DFT results

## wurtzite GaN in P63mc, Ca on Ga's site, charge 0, spin 1/2, about Cs symmetry, nucleus: Ga with 4 N at 1.92 to 1.98 Å, 1.98 Å from the atom with the most spin
DD-PBE0 on HSE06 geometries results
⁶⁹Ga quadrupole coupling constant: 24.4 MHz
atomic spin population (Voronoi partitioning): -0.005 electrons